When the scandium nickel silicide ScNi3Si2 (P6/mmm, no. 191) is calculated with r²SCAN, the ε″ (interband, 3 eV) is 12 and the ε″ (interband, 5 eV) is 7.8.

We ran r²SCAN on Nb6NiRu intermetallic (I4/mmm, no. 139) and found that its D(EF) is 1.11 per eV per atom.

We ran r2SCAN+rVV10 on C28H20Fe2N4O20Sr (P-1, no. 2) and found that its Sr–O nearest-neighbor distance is 2.54 Å.

When α-Bi2Mo3O12 is calculated with r²SCAN, the elastic shear modulus is 28.6 GPa, the Young's modulus E is 72.6 GPa, the Poisson ratio (ν) is 0.27, the density is 6.21 g/cm³, the B is 50.2 GPa and the universal anisotropy index A^U is 1.1. In experiments on it, the density is 6.07 g/cm³ (288 K).